Calculated properties

Compound, Symmetry, Theory, Formation energy [eV per atom], experiment
orthorhombic Al2CaNiPt2, "Cmmm, no. 65", GAM, -0.54, -
orthorhombic molybdenum trisulfide, "Imma, no. 74", DFT-HSE06, -0.22, MoS3 (phase not stated): formation enthalpy = -257.2 kJ/mol (298 K)